diamond cubic Si, point defect Ni_Si, charge +1, spin 1/2, about C3v symmetry, nucleus: Si with 1 Ni at 2.29 Å and 3 Si at 2.35 to 2.39 Å, 2.29 Å from the atom with the most spin, mean of 3 alike; HSE06 (remark: sensitive to the k-mesh; rough, as it's sensitive to the k-mesh; the isotropic part lacks core polarization); isotropic hyperfine interaction with the ²⁹Si nucleus -8.47 MHz; axial component b of the ²⁹Si hyperfine tensor (A∥ = a + 2b) -3.06 MHz
isolated Pd adatom on free-standing graphene containing a Stone-Wales defect; HSE06+rVV10 on r2SCAN+rVV10 geometries (remark: the same calculation in r2SCAN+rVV10 missed its lab check); E_b at the lowest-energy site, relative to the free atom (positive = bound) 1.63 eV; energy at the global minimum site vs. adatom on the pristine sheet -0.44 eV
gaseous W(CO)(NO), name: carbonyl(nitrosyl)tungsten; CCSD(T)//ωB97X-D3(BJ) (remark: not checked against measurements; spin-contaminated); ionisation energy (vertical) 7.60 eV; vertical EA 1.99 eV; EA_ad 2.07 eV; vertical electron detachment energy of the anion 2.07 eV
conversion of adsorbed Ru(acac)3 and adsorbed atomic oxygen into adsorbed Ru(CH₃C(O)CHC(CH₂)O)(acac)2 and adsorbed OH on Ru(10-15), acac: acetylacetonate; rev-vdW-DF2 (remark: this method puts whole depositions too far uphill); energy change of the surface reaction, each species adsorbed on its own -0.42 eV
Ga1 In1 O4 Zn1 (#10), point defect Sb_Ga, no cation disorder, net spin moment per supercell 0 μB in charge state +2 and 1 μB in charge state +1; r²SCAN (remark: one charge is never the lowest (negative U); such values missed their lab check); reorganisation energy λ for q = +2, starting at the q = +1 equilibrium geometry 1.15 eV; S_HR in charge state +2, from the geometry of charge state +1 35; effective phonon energy at charge +2, +2/+1 configuration coordinate 28 meV; effective phonon energy at charge +1, +2/+1 configuration coordinate 21 meV
AlN(10-10), with one OH on each top Al and one H on each top N, after adsorbing 1.1 HF per nm², 0.93 nm² cell; RPBE//r2SCAN+rVV10 (remark: a rebuilt layer, which a real surface needn't reach; the starting surface has a lower form); shift of the vacuum level from the unmodified surface, relative to the potential deep in the slab -0.85 eV
4H-SiC, point defect Ni_Si, 4H polytype, charge 0, spin 1, on the hexagonal site of Si, about Cs symmetry, nucleus: C with 4 Si at 1.88 to 1.89 Å, 4.75 Å from the atom with the most spin; r2SCAN on HSE06 geometries (remark: in a test radical the isotropic part was over 25% off the all-electron value); A_iso(¹³C) 6.42 MHz; ¹³C anisotropic hyperfine parameter b (A∥ = a + 2b) 1.31 MHz
α-SnO (#129), point defect Crᵢ; r2SCAN+rVV10 (remark: this charge state isn't settled); minimum Cr–O interatomic distance in charge state 0 1.96 Å
free-standing rock-salt (Fm-3m) MgO(110) slab with 10 cation layers, 1 adsorbed H₂O per face in a 2×2 cell (50 Å²); one-shot HSE06 on r2SCAN+rVV10 orbitals and geometries (remark: the same calculation in r2SCAN+rVV10 missed its lab check); surface energy σ (mean of both faces, relative to the crystal and free H2O at 0 K) 1.6 J/m2; total-energy change on adsorption per H₂O added to the pristine slab (negative if stabilizing) -2.482 eV
gas-phase reaction BH2(NEt2) → BH2 + NEt2; a collision-limit estimate on PBE0-D3(BJ) (remark: not checked against measurements); log10 of an upper bound on the high-pressure rate constant in s⁻¹ at 200 °C -39.7; log10 of an upper bound on the high-pressure rate constant in s⁻¹ at 300 °C -29.4; log10 of an upper bound on the high-pressure rate constant in s⁻¹ at 400 °C -22.2
unsupported 12-cation-layer ZrO₂ (110) slab cleaved from the tetragonal P42/nmc phase, indices based on a 3.6 × 3.6 × 5.2 Å unit cell, bare surfaces; r2SCAN+rVV10 (remark: the same calculation in HSE06 missed its lab check; it may have no barrier to the lower form; only metastable; the k-mesh can miss a band edge); ionisation energy from the bulk band edge (mean of both faces) 8.04 eV
Co(0001) at full monolayer H* coverage on fcc sites, reaction H2 → H* + H*, slab cell with a surface area of 0.84 nm²; r2SCAN+rVV10 (remark: this method missed its lab check on barriers); ΔE‡ (from the adsorbed state) 1.22 eV; energy of the transition state with respect to the separated reactants 1.17 eV
Al8 Mo3 (#12), point defect Mo_Al, Al(4i), nearest neighbor Al at 2.65 Å, β = 101°; PBEsol + defect scattering theory (remark: not checked against measurements; only the initial slope, as a whole at.% may add far less; may not be converged with the cell's size); Tr(Δρ_0)/(3c) (c → 0) 5920 μΩ cm per at.%
one Ta adatom on free-standing monolayer h-BN with a four-atom hole (one N and its three neighbours) whose 6 rim atoms are replaced by O, at its landing site; r2SCAN+rVV10 (remark: this method missed its lab check); distance from the sheet's mid-plane 1.63 Å
the gas-phase ion-pair formation e⁻ + Si(iPr)Cl2 → Si(iPr)Cl⁺ + Cl⁻ + e⁻; B2GP-PLYP-D3(BJ)//ωB97X-D3(BJ) (remark: not checked against measurements); 0 K thermochemical threshold energy 7.99 eV
In3AlAs4 (P-43m), Hf on Al's site, an ordered alloy, with the pure elements as reservoirs; rev-vdW-DF2 with HSE06 band edges (remark: not checked against measurements); defect formation enthalpy with the Fermi energy at midgap 0.42 eV; stable charge state q at midgap E_F 1 e
BaSnO₃ in its perovskite form, stress-free, space group Pm-3m, pseudocubic axes a ≤ b ≤ c, single domain at 0 K and fixed strain; r2SCAN+rVV10 with PBEsol's Born charges and ε∞ (remark: not checked against measurements); dielectric constant along b between fields of ±1 MV/cm 18.3; P_ind along b at 1 MV/cm 1.54 μC cm⁻²; stored energy density ∫E dP from 0 to 1 MV/cm along b 0.77 J/cm³
rutile TiO₂–SiO₂ with (001) superlattice ordering, 3 and 1 cation planes in turn, stress-free, space group Amm2, the ideal rutile cell's axes a ≤ b, single domain at 0 K and fixed strain; LDA (remark: the same calculation in r2SCAN+rVV10 missed its lab check; the cell is polar, so this may be a frozen ferroelectric's response; undoped rutile TiO2 comes out much too soft); min. principal dielectric constant (static) 39.6; principal static dielectric constant ε_2 (ε_1 ≤ ε_2 ≤ ε_3) 41.0; maximum principal static relative permittivity 85.2
free-standing (100)-oriented anatase TiO₂ film (I41/amd, 8 cation layers thick), pristine surfaces, 2D lattice optimized, areas of the initial as-cut cell; r2SCAN+rVV10 (remark: not checked against measurements); surface energy σ (mean of both faces) 1.0 J/m2; magnitude of the vacuum-level step across the film 0.00 eV
zinc-blende Si₀.₅Ge₀.₅, point defect N_Si, an ordered alloy, charge 0, spin 1/2, about Td symmetry, nucleus: Si with 4 Ge at 2.40 to 2.42 Å, 6.2 Å from the atom with the most spin, mean of 12 alike; HSE06 (remark: the isotropic part lacks core polarization); isotropic hyperfine interaction with the ²⁹Si nucleus -12.0 MHz; axial component b of the ²⁹Si hyperfine tensor (A∥ = a + 2b) -0.63 MHz
gaseous SnMe3(OPh)⁻, doublet, anion of: trimethyl(phenoxo)tin; ωB97X-D3(BJ); Hirshfeld spin pop. per CH3 ligand (max) 0.20; Hirshfeld spin population on the phenoxo ligand 0.16
gas-phase dissociation Fe(CO)3(NMe3)⁺ → Fe(CO)3 + NMe3⁺; ωB97M-V//ωB97X-D3(BJ) (remark: not checked against measurements; a ground state's spin is unsure); dissociation energy at 0 K 3.14 eV
gas-phase reaction Li(NEtMe) → LiH + MeN=CHMe; r2SCAN-D4//PBE0-D3(BJ) (remark: not checked against measurements; the saddle lies below the separated products); one-step enthalpic barrier at 298 K 76.0 kJ/mol
Ga substituting for one Sc atom at a depth of 0.2 Å in Al/Sc-terminated Al₃Sc(111); r2SCAN+rVV10 on rescaled rev-vdW-DF2 geometries (remark: the same calculation in rev-vdW-DF2 missed its lab check on pure metals); reaction energy of Ga-for-Sc substitution by GaH₃ gas, with 3/2 H₂(g) and solid Sc as by-products 0.35 eV; seg. energy (ref. like site at depth 4.9 Å, negative favors this site) -1.16 eV